Simulation summary

According to r2SCAN, the Ba2PN3 (110) surface (Cmcm, orthorhombic) (16.4 Å film) has a surface energy per unit area of 0.83 J m-2.
At the r²SCAN+SOC level, the WGeAs (010) surface (C2/m, monoclinic) (8.1 Å film) (remark: doubtful: it includes the strain energy of another functional's geometry) shows a surface energy per unit area of 1.80 J m-2.
According to r2SCAN, the (001) surface of ullmannite-type IrSbSe (P213) (9.3 Å film) has a surface energy per unit area of 1.18 J m-2.
Experimentally, Ga (Cmce) has a mean surface energy of 0.77 J/m² (293 K). At the OFR2 level, the (101) surface of Ga-III (I4/mmm) (9.5 Å film) shows a surface energy per unit area of 0.45 J m-2.
At the TM level, the NiCoSi (001) surface (Pnma, orthorhombic) (3.5 Å film) (remark: doubtful: it includes the strain energy of another functional's geometry) shows a surface energy per unit area of 2.71 J m-2.
According to LDA, the Ni3W (0001) surface (P63/mmc, hexagonal) (6.3 Å film) (remark: doubtful: it includes the strain energy of another functional's geometry) has a surface energy per unit area of 2.97 J m-2.
According to SevenNet-0 (machine-learned potential), the LaCsTe2 (11-20) surface (R3m, rhombohedral) (4.7 Å film) has a surface energy per unit area of 0.29 J m-2.
According to EAM (force field), the (110) surface of TiTaMoCo (F-43m) (6.5 Å film) has a surface energy per unit area of 1.82 J m-2.
According to PET-OMAD-S (machine-learned potential), the Sn2Ni2ScLa (10-10) surface (P-3m1, trigonal) (15.3 Å film) has a surface energy per unit area of 1.47 J m-2.
At the r2SCAN level, the (100) surface of Ti4VIr3 (I4/mmm) (6.5 Å film) shows a surface energy per unit area of 2.18 J m-2.
According to HSE06, the ordered MgSe0.5Te0.5 (110) surface (I-42d, tetragonal) (17.5 Å film) has a surface energy per unit area of 0.41 J m-2.
According to optB88-vdW, the PtTa8 (100) surface (I4/mmm, tetragonal) (14.4 Å film) (remark: doubtful: it includes the strain energy of another functional's geometry) has a surface energy per unit area of 3.30 J m-2.
At the r²SCAN+SOC level, the Sn2Nb (100) surface (I4/mmm, tetragonal) (3.6 Å film) (remark: doubtful: it includes the strain energy of another functional's geometry) shows a surface energy per unit area of 1.27 J m-2.
According to r²SCAN+SOC, the InPt4 (100) surface (I4/m, tetragonal) (12.5 Å film) (remark: doubtful: it includes the strain energy of another functional's geometry) has a surface energy per unit area of 1.68 J m-2.
According to r2SCAN, the AgAsO3 (110) surface (C2/m, monoclinic) (4.1 Å film) (remark: doubtful: it includes the strain energy of another functional's geometry) has a surface energy per unit area of 0.41 J m-2.
According to PBEsol, the (110) surface of half-Heusler TiRhSb (F-43m) (4.3 Å film) has a surface energy per unit area of 1.67 J m-2.